## In-Zn-O in the amorphous phase (In:Zn at. ratio 1:3), O atom (bonded to 4 Zn; 3.84 Å from the defect) at an O vacancy (charge +2; the missing O was bonded to 1 In and 3 Zn; nearest metals Zn at 2.2 Å, Zn at 2.2 Å, In at 2.6 Å, Zn at 2.6 Å and Zn at 3.5 Å)
HSE06 on r²SCAN geometries results
remark: such values missed their lab check; a learned potential made the glass
quadrupole coupling C_Q of ¹⁷O: -1.42 MHz

## amorphous In-Zn oxide (In:Zn = 2:1), O atom (of a hydroxyl; neighbours In at 2.22 Å (which has 6 O), In at 2.25 Å (6 O), In at 2.37 Å (6 O); H at 0.983 Å; 0.98 Å from the defect) at interstitial H (charge +1; as a hydroxyl; nearest metals In at 2.7 Å, In at 2.8 Å, Zn at 2.8 Å, In at 2.9 Å and In at 3.1 Å)
r2SCAN results
remark: such values missed their lab check; a learned potential made the glass
quadrupole coupling C_Q of ¹⁷O: -5.81 MHz
field-gradient asymmetry η: 0.56

## In-Ga-O in the amorphous phase (In:Ga at. ratio 1:5), O atom (bonded to 3 Ga; 3.39 Å from the defect) at interstitial H (charge -1; as a hydroxyl; nearest metals Ga at 2.5 Å, Ga at 2.5 Å, Ga at 2.6 Å, Ga at 2.6 Å and Ga at 3.0 Å)
LAK on r²SCAN geometries results
remark: such values missed their lab check; a learned potential made the glass; metals trap two of the electrons, and in HSE06 such forms are almost never as stable as charge +1
quadrupole coupling C_Q of ¹⁷O: 5.66 MHz

## amorphous indium gallium zinc oxide with an atomic ratio of In:Ga:Zn = 3:2:1, O atom (bonded to 2 In and 2 Zn; to 3 In and 2 Zn without the defect; 2.60 Å from the defect) at an O vacancy (charge 0; the missing O was bonded to 1 In, 1 Ga and 1 Zn; nearest metals Zn at 1.6 Å, Ga at 1.6 Å, In at 2.2 Å, Ga at 3.2 Å and Ga at 3.7 Å)
r2SCAN results
remark: such values missed their lab check; a learned potential made the glass
quadrupole coupling C_Q of ¹⁷O: 1.65 MHz
field-gradient asymmetry η: 0.57

## Ga-Zn-O in the amorphous phase (Ga:Zn at. ratio 2:1), O atom (neighbours Ga at 1.79 Å (which has 4 O), Ga at 1.88 Å (4 O), Ga at 1.98 Å (3 O); 3.05 Å from the defect) at an O vacancy holding one H (charge -1; as H on metal; the missing O was bonded to 3 Ga; nearest metals Ga at 1.5 Å, Ga at 1.7 Å, Ga at 2.1 Å, Zn at 3.6 Å and Ga at 3.6 Å)
LAK on r²SCAN geometries results
remark: such values missed their lab check; a learned potential made the glass; metals trap two of the electrons
quadrupole coupling C_Q of ¹⁷O: 5.36 MHz
field-gradient asymmetry η: 0.23

## amorphous indium gallium zinc oxide with an atomic ratio of In:Ga:Zn = 1:2:1, O atom (bonded to 1 In, 1 Ga and 1 Zn; 3.09 Å from the defect) at an O vacancy (charge 0; the missing O was bonded to 1 In, 1 Ga and 1 Zn; nearest metals In at 1.3 Å, Ga at 1.7 Å, Zn at 3.2 Å, In at 3.4 Å and Zn at 3.5 Å)
r2SCAN results
remark: such values missed their lab check; a learned potential made the glass; includes a lasting rearrangement of the glass
quadrupole coupling C_Q of ¹⁷O: 4.53 MHz
field-gradient asymmetry η: 0.74

## Ga-Zn-O in the amorphous phase (Ga:Zn at. ratio 1:2), O atom (bonded to 4 Zn; 3.52 Å from the defect) at interstitial H (charge -1; as H on metal; nearest metals Zn at 1.7 Å, Ga at 1.7 Å, Zn at 2.7 Å, Zn at 3.0 Å and Zn at 3.1 Å)
HSE06 on r²SCAN geometries results
remark: such values missed their lab check; a learned potential made the glass; usually not the lowest form at this charge
quadrupole coupling C_Q of ¹⁷O: -1.94 MHz

## Ga-Zn-O in the amorphous phase (Ga:Zn at. ratio 5:1), O atom (bonded to 3 Ga; 2.01 Å from the defect) at an O vacancy with one H 2.1 Å away (charge -1; as H on metal; the missing O was bonded to 3 Ga; the metals nearest to the vacant site are Ga at 1.5 Å, Ga at 1.6 Å, Ga at 2.1 Å, Ga at 3.2 Å and Zn at 3.3 Å)
HSE06 on r²SCAN geometries results
remark: such values missed their lab check; a learned potential made the glass; metals trap two of the electrons
quadrupole coupling C_Q of ¹⁷O: 3.20 MHz

## In-Ga-O in the amorphous phase (In:Ga at. ratio 1:2), O atom (bonded to 1 In and 2 Ga at 1.90 to 2.10 Å), non-defective cell, melt-quench realization 4
r2SCAN results
remark: such values missed their lab check; a learned potential made the glass
quadrupole coupling C_Q of ¹⁷O: 5.33 MHz
field-gradient asymmetry η: 0.72

## amorphous indium gallium zinc oxide with an atomic ratio of In:Ga:Zn = 1:4:1, O atom (bonded to 3 Ga and 1 Zn; 3.94 Å from the defect) at interstitial H (charge -1; as a hydroxyl; nearest metals Ga at 2.3 Å, Ga at 2.5 Å, Ga at 2.5 Å, Ga at 2.9 Å and In at 3.3 Å)
LAK on r²SCAN geometries results
remark: such values missed their lab check; a learned potential made the glass; metals trap two of the electrons, and in HSE06 such forms are almost never as stable as charge +1; includes a lasting rearrangement of the glass
quadrupole coupling C_Q of ¹⁷O: 3.01 MHz

## In-Zn-O in the amorphous phase (In:Zn at. ratio 1:2), O atom (bonded to 1 In and 3 Zn; 3.55 Å from the defect) at an O vacancy holding one H (charge +1; as H on metal; the missing O was bonded to 4 Zn; nearest metals Zn at 1.9 Å, Zn at 1.9 Å, Zn at 2.0 Å, Zn at 2.5 Å and Zn at 3.5 Å)
HSE06 on r²SCAN geometries results
remark: such values missed their lab check; a learned potential made the glass
quadrupole coupling C_Q of ¹⁷O: 3.56 MHz

## amorphous indium gallium zinc oxide with an atomic ratio of In:Ga:Zn = 2:1:3, O atom (bonded to 1 In and 2 Zn; to 1 In and 3 Zn without the defect; 1.97 Å from the defect) at interstitial H (charge -1; as a hydroxyl; nearest metals Zn at 2.5 Å, In at 2.7 Å, Zn at 2.7 Å, Zn at 2.8 Å and In at 3.1 Å)
LAK on r²SCAN geometries results
remark: such values missed their lab check; a learned potential made the glass; metals trap two of the electrons, and in HSE06 such forms are almost never as stable as charge +1; includes a lasting rearrangement of the glass
quadrupole coupling C_Q of ¹⁷O: 3.45 MHz

## amorphous indium gallium zinc oxide with an atomic ratio of In:Ga:Zn = 2:3:1, O atom (bonded to 2 In and 2 Ga at 1.90 to 2.30 Å), non-defective cell, melt-quench realization 6
r2SCAN results
remark: such values missed their lab check; a learned potential made the glass
quadrupole coupling C_Q of ¹⁷O: 2.97 MHz
field-gradient asymmetry η: 0.80

## amorphous InGaZnO₄ quenched at 3 K/ps, O atom (bonded to 1 Ga and 2 Zn; to 1 Ga and 3 Zn without the defect; 2.53 Å from the defect) at an O vacancy (charge +2; the missing O was bonded to 1 Ga and 2 Zn; nearest metals Zn at 2.2 Å, Ga at 2.7 Å, Zn at 2.8 Å, Zn at 3.0 Å and Ga at 3.5 Å)
r2SCAN results
remark: such values missed their lab check; a learned potential made the glass; includes a lasting rearrangement of the glass
quadrupole coupling C_Q of ¹⁷O: 5.46 MHz
field-gradient asymmetry η: 0.58

## In-Ga-O in the amorphous phase (In:Ga at. ratio 3:1), O atom (bonded to 4 In; 3.28 Å from the defect) at interstitial H (charge -1; as H on metal; nearest metals In at 1.8 Å, In at 1.9 Å, Ga at 2.8 Å, In at 3.1 Å and In at 3.4 Å)
LAK on r²SCAN geometries results
remark: such values missed their lab check; a learned potential made the glass; usually not the lowest form at this charge
quadrupole coupling C_Q of ¹⁷O: 2.79 MHz

## amorphous Ga2O3, O atom (bonded to 3 Ga; 3.68 Å from the defect) at interstitial H (charge -1; as H on metal; nearest metals Ga at 1.6 Å, Ga at 2.5 Å, Ga at 3.0 Å, Ga at 3.2 Å and Ga at 3.3 Å)
LAK on r²SCAN geometries results
remark: such values missed their lab check; a learned potential made the glass; usually not the lowest form at this charge; includes a lasting rearrangement of the glass
quadrupole coupling C_Q of ¹⁷O: 3.80 MHz